Calculated properties

La$_{2}$SnTe in R-3m, (10-14) face
functional: r2SCAN+rVV10
surface formation energy: 0.68 J m⁻²

Ti$_{2}$VO$_{4}$ in C2/m, (31-1) face
functional: r2SCAN+U
surface formation energy: 1.08 J m⁻²

Cu$_{7}$MgIn$_{8}$Te$_{16}$ in I-4, (101) face
functional: DFT (r2SCAN)
surface formation energy: 0.26 J m⁻²

PrCuSe$_{2}$ in P2$_{1}$/c, (11-1) face
functional: DFT (r2SCAN)
surface formation energy: 0.43 J m⁻²

Sr7W4O19 in C2/m, (401) surface
functional: DFT (r2SCAN)
surface formation energy: 0.73 J m⁻²

Fe$_{8}$Ga$_{7}$BTe$_{8}$O$_{48}$ in P3, (10-11) face
functional: DFT (r2SCAN)
surface formation energy: 1.01 J m⁻²

Sc$_{12}$Cu$_{5}$In in Immm, (111) face
functional: DFT (r2SCAN)
surface formation energy: 1.42 J m⁻²

raspite (lead tungsten oxide) in P2$_{1}$/c, (001) face
functional: r2SCAN+rVV10
surface formation energy: 0.37 J m⁻²

Pt3DySi2(121) slab in Imma
functional: DFT (r2SCAN)
surface formation energy: 1.01 J m⁻²

Zn$_{2}$SnSiP$_{4}$ in I-4, (102) face
functional: r2SCAN+rVV10
surface formation energy: 1.07 J m⁻²

Ir$_{2}$Hg$_{2}$B in Cmcm, (041) face
functional: DFT (r2SCAN)
remark: perhaps lowered by a distortion
surface formation energy: 0.73 J m⁻²

CeNi4Zn in P-6m2, (10-11) surface
functional: DFT (r2SCAN)
surface formation energy: 1.73 J m⁻²

RuIn$_{2}$ in Fddd, (010) face
functional: DFT (r2SCAN)
surface formation energy: 0.45 J m⁻²

SrCu in Pm-3m, (210) face
functional: r2SCAN+rVV10
remark: perhaps lowered by a distortion
surface formation energy: 0.58 J m⁻²

Ti$_{2}$ZnO in Cmcm, (010) face
functional: DFT (r2SCAN)
surface formation energy: 1.73 J m⁻²

Al$_{4}$AsP$_{3}$ in Amm2, (100) face
functional: r2SCAN+rVV10
surface formation energy: 1.11 J m⁻²

Cu$_{2}$SiTeS$_{2}$ in Cmc2$_{1}$, (010) face
functional: DFT (r2SCAN)
surface formation energy: 0.31 J m⁻²

ZrTiAs in I4/mmm, (110) face
functional: r2SCAN+rVV10
surface formation energy: 2.08 J m⁻²

perovskite bismuth indate in Pna2$_{1}$, (100) face
functional: r2SCAN+rVV10
surface formation energy: 1.12 J m⁻²

Pd$_{4}$Al$_{3}$Si in R3, (2-1-13) face
functional: DFT (r2SCAN)
surface formation energy: 1.55 J m⁻²

Ir$_{2}$Si in Pnma, (012) face
functional: DFT (LDA)
surface formation energy: 2.53 J m⁻²

Cs$_{10}$As$_{2}$S$_{8}$BrCl$_{3}$ in Cm, (010) face
functional: DFT (r2SCAN)
remark: perhaps lowered by a distortion
surface formation energy: 0.33 J m⁻²

Bi$_{2}$Sb$_{2}$S$_{3}$ in R-3m, (0001) face
functional: r2SCAN+rVV10
surface formation energy: 0.18 J m⁻²

Hg$_{4}$TeSe$_{3}$ in Pmn2$_{1}$, (120) face
functional: DFT (r2SCAN)
surface formation energy: 0.13 J m⁻²